Calculated properties

r2SCAN predicts that SmRh3 in P63/mmc has an average Sm Bader charge of 1.57 e and an average Rh Bader charge of -0.52 e.

r²SCAN+rVV10 gives Ba2RhAuN in No. 123 a density of states at the Fermi level with spin-orbit coupling of 0.40 per eV per atom.

r²SCAN+rVV10 predicts that Y5SbSe5 in No. 12 has an Y-4d N(EF) per eV per Y atom of 0.55, a Sb-5s N(EF) per eV per Sb atom of 0.003, a Sb-5p N(EF) per eV per Sb atom of 0.081 and a Se-4p N(EF) per eV per Se atom of 0.054.

r²SCAN+U predicts that Li4CrAsO6 in No. 5 has an energy above hull (E_hull) of 59 meV per atom and a ρ of 4.10 g/cc.

r²SCAN + spin-orbit coupling gives HfP2O7 in No. 205 a SOC-induced valence-band spin splitting of 0.00 meV, a VB spin-splitting coefficient α of 0.00 eV Å, a conduction-band spin-orbit splitting ΔSO of 0.028 eV, a spin splitting of the conduction band of 0.00 meV and a SOC-induced spin-splitting parameter α (conduction band) of 0.00 eV Å.

r2SCAN gives Ba2Pd5Pt5 in No. 47 a bulk resistivity times mean free path along the axis where the product is largest of 19.4 ×10⁻¹⁶ Ω m².

r²SCAN shifted to the HSE06 gap predicts that ZrRuIrAl in F-43m has an α at 589 nm (direct transitions only) of 64 per μm and a η_max of an ideal 0.5 μm thick solar cell (direct transitions only) of 22.1 %.

HSE06 gives Cs2NaV3F12 in R-3 a calculated min. direct gap of 3.31 eV.

r²SCAN+U gives CsPuVI6 in No. 149 a Pu magnetic moment of 4.94 μ_B, a V magnetic moment of 2.72 μ_B and an I magnetic moment of -0.03 μ_B.

r²SCAN+rVV10 gives C5H4INO in No. 33 an occupation n_2p per C atom of 2.7, a barycentre of the filled part of the C 2p band referenced to the valence band edge Ev of -5.06 eV, an occupation n_1s per H atom of 0.6, a barycentre of the filled part of the H 1s band referenced to the valence band edge Ev of -6.34 eV, an occupation n_2p per O atom of 4.7 and a barycentre of the filled part of the O 2p band referenced to the valence band edge Ev of -4.60 eV.

r2SCAN gives Cu2Pt3O8 in P-1 a volume per atom of 11 A^3/atom.

r²SCAN+rVV10 predicts that Ag2SbCl8 in No. 12 has an absorption cross section per unit volume of a small sphere in water from 400 to 700 nm of 15 μm²/μm³ and an absorption cross section per unit volume of a small sphere in water from 700 to 1350 nm of 6.3 μm²/μm³.